Calculations on cubic MgAu4Sn intermetallic (#216) with WC yield a calculated band-gap energy of 0.0 eV.